First-principles data

LiAuS2 in No. 12, (110)-oriented surface, 12.6 Å film by DFT (LDA) (remark: doubtful: it includes the strain energy of another functional's geometry) -> surface energy per unit area 1.3 J/m²
ScZrRuAg in No. 99, (110)-oriented surface, 9.0 Å film by DFT (LDA) (remark: doubtful: it includes the strain energy of another functional's geometry) -> surface energy per unit area 1.7 J/m²
InVSe2 in P-6m2, (11-20) surface, 8.2 Å film by DFT-PBEsol -> surface energy per unit area 1.0 J/m²
AgAs2 in No. 14, (100)-oriented surface, 11.7 Å film by PET-OMAD-S+D3(BJ) (machine-learned potential) -> surface energy per unit area 0.7 J/m²
SrMg2PtIn in No. 107, (100)-oriented surface, 13.1 Å film by r²SCAN+SOC (remark: doubtful: it includes the strain energy of another functional's geometry) -> surface energy per unit area 0.8 J/m²
CaLaCuTe3 in No. 11, (010)-oriented surface, 6.4 Å film by r²SCAN+rVV10 -> surface energy per unit area 0.8 J/m²
CdZnS2 in Pmn21, (100) surface, 7.9 Å film by PBEsol+U (remark: doubtful: it includes the strain energy of another functional's geometry) -> surface energy per unit area 0.4 J/m²
RhGe in No. 62, (001)-oriented surface, 6.5 Å film by MACE-MPA-0 (machine-learned potential) -> surface energy per unit area 1.4 J/m²
PdIn in No. 12, (100)-oriented surface, 17.7 Å film by PET-OMAD-S (machine-learned potential) -> surface energy per unit area 1.5 J/m²
Ca2Zn3Al in P63/mmc, (10-10) surface, 14.5 Å film by DFT-PBEsol -> surface energy per unit area 0.9 J/m²
MnRhCoZn in No. 216, (110)-oriented surface, 4.1 Å film by DFT-r2SCAN -> surface energy per unit area 1.6 J/m²
HfNbPd in P4/nmm, (100) surface, 6.8 Å film by MACE-MPA-0 (machine-learned potential) -> surface energy per unit area 2.0 J/m²